First-principles data

[LDA] CsFeS2O8 in P-3, No. 147, neutral V_S center, vs. pure elements, 36 atoms/cell (remark: not the ground state; doubtful: it includes the strain energy of another functional's geometry): defect formation energy = 8.73 eV
[r2SCAN+D3(BJ)] Ta2CSb2 in R-3m, No. 166: enthalpy of formation = -0.34 eV/atom
[PBEsol] LaPtGe3 in P2/m, No. 10, Al_Ge center (site 2 of 3), 16.7% Al-doped: density of electronic states g(E) within roughly 0.4 eV on either side of the Fermi level = 0.405 states/eV per atom
[LDA] ordered In0.375Al0.625P in R3m, No. 160, neutral V_P center (site 3 of 8), vs. pure elements, 48 atoms/cell (remark: doubtful: it includes the strain energy of another functional's geometry): defect formation energy = 2.72 eV
[PBEsol] ordered Mg0.5Cd0.5S in P-4m2, No. 115, neutral Cd_S center, supercell of 32 atoms: calculated largest spacing between adjacent energy levels near the Fermi level = 2.027 eV, calculated occupied-unoccupied gap = 0.093 eV
[SCAN+rVV10] scheelite-type CaMoO4 in I4_1/a, No. 88, Ti_Mo center, site fraction 1/8: total spin magnetic moment of the cell = 2 μ_B, highest spin magnetic moment among all atomic sites = 0.363 μ_B
[r2SCAN] Sc3BiC in R-3m, No. 166: V/N = 19.0 Å3/atom
[PBEsol] Fe9PtNi2 in P4/mmm, No. 123, Cu_Fe center (next to 8 Fe), site fraction 1/18: density of electronic states g(E) within roughly 0.4 eV on either side of the Fermi level = 1.335 states/eV per atom, spin polarization near the Fermi level = -6.33 %, highest spin magnetic moment among all atomic sites = 2.551 μ_B